compound & functional & shortest C-Ru distance (adsorbate C, surface Ru) [Å] & longest carbon-carbon bond length in the adsorbate [Å] \\
\hline
CH2C(C)C(C)CHCHCC adsorbed on the Ru (0001) facet & rev-vdW-DF2 & 1.93 & 1.50 \\